H elimination from adsorbed cyclo[C(CHCH3)CCCHCH] to adsorbed cyclo[C(CHCH2)CCCHCH] plus adsorbed H on the Si-terminated NiSi2(111) surface; rev-vdW-DF2 (remark: not checked against measurements); reaction energy for separately adsorbed reactants and products 0.30 eV
gaseous Rh(CO)(PMe3), name: carbonyl(trimethylphosphine)rhodium; ωB97M-V//ωB97X-D3(BJ) (remark: not checked against measurements); ionisation energy (vertical) 6.73 eV; adiabatic ionisation energy 6.17 eV; EA_vert 0.42 eV; adiabatic electron affinity (AEA) 0.78 eV; VDE of the anion 1.41 eV
amorphous HfO2 surface bearing 6.7 OH groups per nm², reaction C6H6N* + H2 → aniline + H* at a full inhibitor layer of aniline (bound by aniline + OH* → C6H6N* + H2O; 4.2 per nm²), 1.19 nm² supercell; optB88-vdW//r²SCAN+rVV10 (remark: r2SCAN+rVV10 missed its lab check on layers' densities and losses; one patch of a glass that a learned potential made); energy change of reaction from isolated reactants to adsorbed products 0.90 eV; ΔE_r for non-interacting reactants going to non-interacting products 1.67 eV; desorption energy of the gaseous by-product 0.77 eV
atomic F adsorbed on bare TiN(111), ending in Ti, adsorbate surface density 1.08 × 10¹⁸ m⁻²; RPBE (remark: the same calculation in r2SCAN+rVV10 missed its lab check; the slab's magnetism is unchecked); binding energy to the surface (negative if bound) -5.95 eV; binding energy relative to ½ F2 (negative = more stable than ½ F2) -4.96 eV
Si(CH3)(OH) adsorbed on the Mo(110) surface; optB88-vdW//rev-vdW-DF2 (remark: the same calculation in rev-vdW-DF2 missed its lab check); formation energy with CH4(g), SiH4(g), H2O(g) and H2(g) as reference species -2.01 eV
reaction NO* → N* + O* on Mo/Si-terminated tetragonal MoSi2(110); harmonic transition-state theory on r²SCAN+rVV10//rev-vdW-DF2 (remark: the same calculation in rev-vdW-DF2 missed its lab check on barriers); 200 °C forward rate constant, log10(k/s⁻¹) 12.7; 300 °C forward rate constant, log10(k/s⁻¹) 12.8; 400 °C forward rate constant, log10(k/s⁻¹) 12.8; common logarithm of the rate constant of the back reaction in s⁻¹ per site, at 300 °C and unit coverages -12.4
3C-SiC, iron in an interstitial position, neutral defect with 2 unpaired electrons, concentration 1 × 10²⁰ cm⁻³, T = 300 K, RTA; HSE06 (partly with r²SCAN force constants) + T-matrix and Boltzmann transport (remark: the same calculation in r2SCAN missed its lab check; leaves out scattering by the defect's spin or reorientation; may not be converged in the phonon mesh; from a small supercell, whose images affect the defect strongly); frequency at which the cumulative κ_L reaches 50% of its total 1.9 THz; phonon mean free path ℓ at which the normalised accumulated κ is 50% 2900 nm
Hf replacing Ga, plus added H, near the interface of an amorphous HfO2 layer on amorphous InGaZnO4, within non-crystalline InGaZnO4, 2.9 Å from interface no. 1; HSE (remark: one site in one model; not checked against measurements); ΔE_pass relative to H2 molecules, E_F at mid-gap of a-InGaZnO4 (negative = exothermic) -1.76 eV
interstitial Ti in amorphous Ru37Ta37N26, largest-void insertion with ionic relaxation, mean of the per-site values; r²SCAN (remark: a learned potential made the glass); Q_B(Ti), relaxed site 1.60 e; QTAIM atomic volume of Ti at the equilibrium position 8.7 Å^3; local moment on the Ti atom at its resting site 0.0 μB; nearest-neighbor distance of Ti in the relaxed structure 1.98 angstrom
diamond cubic Si [Fd-3m], boron–gallium complex (B(Si)–Ga(Si)), charge state 0, C_3v symmetry; PBEsol at r²SCAN's lattice (remark: the structure may be metastable in r2SCAN; the ground state's spin is unsure; the structure changed as it relaxed); mean bond length d_B–Si from the defect B to its 3 nearest Si atoms (64-atom host supercell, 1×1×1 k-mesh) 2.042 angstrom
the reaction H2O* + O* → 2 OH* on Mo/N-terminated β-Mo2N(001); rev-vdW-DF2 (remark: not checked against measurements); reaction energy for separately adsorbed reactants and products -0.31 eV
isolated neutral He–Se diatomic system, zero of energy at infinitely separated atoms, lowest electronic state obtained; scalar-relativistic r²SCAN (remark: not checked against measurements); interaction potential at an internuclear distance of 0.07 Å 8232.9 eV; interaction potential at an internuclear distance of 0.1 Å 4823.3 eV; interaction potential at an internuclear distance of 0.125 Å 3360.8 eV; interaction potential at an internuclear distance of 0.15 Å 2443.2 eV; interaction potential at an internuclear distance of 0.2 Å 1395.0 eV; interaction potential at an internuclear distance of 0.25 Å 861.4 eV
perovskite CaTiO3 with 2 N substituting for O and 1 O vacancy per 8 formula units, stress-free P1 cell, most stable ordering found, pseudocubic frame with a ≤ b ≤ c, single-domain state at 0 K, strain held fixed; DFT-LDA (remark: the same calculation in r2SCAN+rVV10 missed its lab check; the cell is polar, so this may be a frozen ferroelectric's response; r2SCAN+rVV10 overestimates undoped CaTiO3's permittivity); mean static relative permittivity 111; a-axis static dielectric constant 90.9; static dielectric constant along b 82.3; static ε_r along c 161
Si27C18O45H54 model of organosilicate glass (SiCOH) with a methyl-to-silicon ratio of 2:3, one NH3 molecule, at the bottleneck of one simulation cell, centered 1.89 Å from the nearest atom of the unperturbed glass, shortest guest–host contact H···H 1.87 Å; r²SCAN+rVV10 (remark: the glass is a bond-switching model; a lower path may be missing); hop distance over the barrier 5.9 angstrom; greatest start-to-end displacement of an atom of the glass matrix in the activated hop 1.9 angstrom; single-jump E_a from the less stable side (coarser settings) 0.53 eV; diffusion barrier of that individual hop from its more stable site, with coarser settings 0.66 eV
aqueous hydrolysis of the silicon model compound Si(OH)3-SiH3 at the Si-Si bond, in neat water with 3 additional explicit waters, associative route; PBE0-D3(BJ)/SMD//B3LYP-D4 (remark: this method missed its lab check); Gibbs free energy of the product complex relative to the separated reactants at 25 °C -85.1 kJ mol⁻¹
bixbyite In2O3, nitrogen–nitrogen complex (N(O)–N(O)), charge +1, spin 1/2, about C2 symmetry, nucleus: O with 4 In at 2.16 to 2.22 Å, 3.44 Å from the atom with the most spin, mean of 2 alike; HSE; principal component of A(¹⁷O) with the smallest absolute value 1.63 MHz; intermediate-magnitude principal value of the ¹⁷O hyperfine tensor 2.43 MHz; ¹⁷O HFC principal value A_ii (greatest in magnitude) 3.79 MHz; core contribution to the ¹⁷O Fermi contact term -0.35 MHz